Computed values

* Si(100)-(2×1) passivated with one H per dimer atom (two per dimer), etch step (*Si)2(*SiH)SiH + HF(g) + HF(g) → (*Si)2(*SiH)SiF + HF(g) + H2(g) (HF replacing H, with a second HF as the proton's relay), 1.18 nm² supercell: r2SCAN+rVV10 lower limit of the imaginary vibrational frequency at the transition state 909 1/cm
* In-Ga-Zn oxide (amorphous, 3:1:1 metal atomic ratio), O atom (bonded to 4 In; 3.93 Å from the defect) at an O vacancy holding one H (charge +1; as H on metal; the missing O was bonded to 3 In; nearest metals In at 2.0 Å, In at 2.1 Å, In at 2.2 Å, In at 3.2 Å and Ga at 3.6 Å): r²SCAN (remark: such values missed their lab check; a learned potential made the glass) C_Q(¹⁷O) 2.64 MHz, EFG tensor asymmetry 0.24
* amorphous SiO2 network, reaction Si-O + HF → Si-F + H-O of one molecule with one Si-O bond, one scissile bond of 1.63 Å selected for a low-lying transition state, with 4 O around the target Si and 2 Si around the leaving O, whose other bond is at 125° to it: transition-state theory on r2SCAN+rVV10 (remark: not checked against measurements; a learned potential made the glass; no tunnelling or back reaction) log10 of the pre-exponential factor in s⁻¹ at 900 °C, including the zero-point contribution 12.2
* a-InGaZnO4 at a low density of 5.24 g/cm³, O atom (bonded to 2 In and 2 Zn; to 2 In, 1 Ga and 1 Zn without the defect; 3.61 Å from the defect) at an O vacancy (charge 0; the missing O was bonded to 2 Ga and 1 Zn; nearest metals Zn at 1.5 Å, Ga at 1.5 Å, Ga at 2.6 Å, In at 3.3 Å and In at 3.8 Å): LAK on r2SCAN geometries (remark: such values missed their lab check; a learned potential made the glass; includes a lasting rearrangement of the glass) C_Q(¹⁷O) 2.67 MHz
* amorphous In-Ga-Zn oxide (In:Ga:Zn = 2:2:1), O atom (bonded to 2 In and 1 Zn; 3.55 Å from the defect) at interstitial H (charge +1; as a hydroxyl; nearest metals Zn at 2.5 Å, Zn at 2.6 Å, Ga at 2.7 Å, In at 2.7 Å and In at 2.9 Å): LAK on r2SCAN geometries (remark: such values missed their lab check; a learned potential made the glass) C_Q(¹⁷O) 4.51 MHz
* bare cobalt(0001), reaction MoCl5 → MoCl4* + Cl* at a full inhibitor layer of acetylacetone (enol) (bound by Hacac → C5H7O2* + ½ H2; 2.7 per nm²), surface cell area 1.47 nm²: optB88-vdW//r2SCAN+rVV10 (remark: not checked against measurements; the top may be a constrained point on the way into the layer) ETS relative to the separated reactants -1.00 eV
* SiH2F2 adsorbed on Mo(321): detailed balance with unit sticking on rev-vdW-DF2 (remark: this method missed its lab check on binding energies; some starts fell apart, so it may be short-lived) log10(k_des/s⁻¹) at 200 °C -5.1, log10(k_des/s⁻¹) at 300 °C -1.4, log10(k_des/s⁻¹) at 400 °C 1.2
* hydroxylated monoclinic ZrO2(-111), with 4.5 bridging OH per nm², Si atom (bonded to 2 N and 2 C) of intact adsorbed SiMe2(NMe2)2, coverage 0.75 per nm²: HSE06 ΔSCF on r2SCAN+rVV10 geometries (remark: its lab check passed, but had no case like this; a bond of the surface opens) binding energy Eb of the silicon 2p3/2 level with respect to the vacuum level of the surface without adsorbates (calibrated to one measured line) 106.31 eV
* HfO2(-111) (monoclinic, hydroxylated, 2.3 terminal OH nm⁻² + 2.3 bridging OH nm⁻²), Cl atom (in Cl3Hf; bonded to Hf, and to Hf of the surface; one of 2 alike) of reacted HfCl4 (split into Cl3Hf (on Hf and O) and Cl (on Hf)), 0.76 nm⁻² coverage: r2SCAN+rVV10 (remark: other products may be lower) r(Cl-Hf) 2.45 Å, Cl–Hf(surf) bond length 2.79 Å, height relative to the topmost heavy atom of the surface before adsorption 0.9 Å
* breaking of the Ge-Si bond in a cluster model of SiGe, GeH2(SiH3)-SiH3, on reaction with NH2O⁻ in the aqueous phase, adduct-free direct pathway, 1 M etchant, 3 added explicit waters: ωB97M-V/C-PCM//B3LYP-D4 (remark: this method missed its lab check; the change with temperature is unreliable; ωB97M-V's barriers for Ge and SiGe are far above those from measured etch rates) log10 of the pseudo-first-order Eyring rate constant per bond in s⁻¹ at 80 °C and 1 mol/L etchant -5.8
* gas-phase dissociation Ta(OEt)2⁺ → Ta(OEt) + OEt⁺ (rearranged): ωB97M-V//ωB97X-D3(BJ) (remark: not checked against measurements; a ground state's spin is unsure; spin-contaminated) dissociation energy (T = 0 K) 5.14 eV
* CH3CNHCH adsorbed on Ru(10-15): optB88-vdW//rev-vdW-DF2 (remark: the same calculation in rev-vdW-DF2 missed its lab check; some starts fell apart, so it may be short-lived) formation energy (gas-phase references: CH4, NH3, H2) 2.20 eV
* BN (F-43m), interstitial Ru, with the pure elements as reservoirs: HSE (remark: a lower state may be missing; a hybrid suits this metal reservoir poorly; not checked against measurements) formation energy ΔEf with the Fermi level at the center of the bandgap 17.00 eV, most stable charge state with the Fermi level at midgap 2 e, formation energy at the VBM for charge state +2 11.21 eV, formation energy at the VBM for charge state +1 14.83 eV
* hexagonal GaN, H_N defect, neutral, off-site H, vacancy–interstitial-like, defect concentration 1×10²⁰ cm⁻³: PBEsol (partly with r2SCAN force constants) + T-matrix and Boltzmann transport (remark: the same calculation in r2SCAN missed its lab check; from a small supercell, whose images affect the defect strongly) average phonon-defect relaxation rate 1/τ at 1 THz, mass mismatch only 0.0016 ns⁻¹, average phonon-defect relaxation rate 1/τ at 1.5 THz, mass mismatch only 0.0079 ns⁻¹, average phonon-defect relaxation rate 1/τ at 2 THz, mass mismatch only 0.024 ns⁻¹, average phonon-defect relaxation rate 1/τ at 3 THz, mass mismatch only 0.11 ns⁻¹, average phonon-defect relaxation rate 1/τ at 4 THz, mass mismatch only 0.42 ns⁻¹, average phonon-defect relaxation rate 1/τ at 6 THz, mass mismatch only 0.66 ns⁻¹
* OH adlayer on Si-terminated C54-TiSi2(111), supercell area of 1.36 nm²: RPBE//rev-vdW-DF2 (remark: not checked against measurements; the surface itself rearranges; at best metastable in rev-vdW-DF2; may be far too high, as forms that rebuild the surface were set aside) mean energy of formation per adsorbate from H2O(g) and H2(g) at 15.4 per nm² -0.58 eV, mean energy of formation per adsorbate from H2O(g) and H2(g) at 17.6 per nm² -0.46 eV
* a-Si3N4 with 4.3 NH2/nm² and 4.3 NH/nm², reaction N-H* + Ru(tmm)(CO)3 → N-Ru(CO)3(tmm·H)* (Ru(tmm)(CO)3 = tricarbonyl(trimethylenemethane)ruthenium) at a full inhibitor layer of trichloro(propyl)silane (bound by Si(nPr)Cl3 + H* → SiC3H7Cl2* + HCl; 2.6 per nm²), less one molecule per cell,, cell footprint 1.16 nm², gas pressure set to 10 Pa: transition-state theory on ωB97M-V//r2SCAN+rVV10 (remark: not checked against measurements; from a constrained structure, not a true saddle; its edge-sharing tetrahedra may be unusually reactive; one patch of a glass that a learned potential made; the slab has a lower form; the true top may be higher; with estimated vibrations) log10 of the rate constant from the adsorbed state in s⁻¹ at 250 °C -1.6